crystal, symmetry, case, functional, remark, result
Mo2AlC MAX phase, "P6_3/mmc, No. 194", -, DFT (PBEsol), -, lowest optical-branch frequency at the BZ center (negative for an imaginary mode) 79.17 cm-1
corundum-type V2O3, R-3c, -3.6% biaxial strain in the (10-10) plane, DFT (PBEsol), doubtful, lowest optical-branch frequency at the BZ center (negative for an imaginary mode) 201.3 cm-1
monoclinic Ba2BiTaO6, -, +2% uniaxial strain along [001], DFT (r2SCAN), -, "lowest optical-branch frequency at the BZ center (negative for an imaginary mode) 52.70 cm-1; orientationally averaged electronic relative permittivity εr,∞ 5.160; n∞ (orientational average) 2.272"
Mg2HfZr7Zn2, "I4mm, No. 107", "+3% uniaxial strain along [001], other dimensions held", MACE-MPA-0 (machine-learned potential), -, lowest optical-branch frequency at the BZ center (negative for an imaginary mode) 61.65 cm-1
stannic sulfide, "R-3m, No. 166", +1.6% biaxial strain in the (0001) plane, r2SCAN+D3(BJ), -, lowest optical-branch frequency at the BZ center (negative for an imaginary mode) 23.87 cm-1
NbNi4, I4/m, -, DFT (r2SCAN), -, lowest optical-branch frequency at the BZ center (negative for an imaginary mode) 181.7 cm-1
MoWSi4, "Cmmm, No. 65", -, hybrid DFT (HSE06), -, lowest optical-branch frequency at the BZ center (negative for an imaginary mode) 192.5 cm-1
antiperovskite Ni3ZnC, -, -, DFT (LDA), -, lowest optical-branch frequency at the BZ center (negative for an imaginary mode) 148.8 cm-1